Calculated properties

Compound, Symmetry, Case, Functional, Typical W–W nearest-neighbor distance [Å], Typical separation of W from its nearest Al neighbour [Å], Typical Al–Al nearest-neighbor distance [Å]
aluminum (Al), "Fm-3m, cubic", "randomly distributed substitutional W on Al sites, concentration of 12.0 per 100 host sites", DFT (PBEsol), 2.75, 2.71, 2.74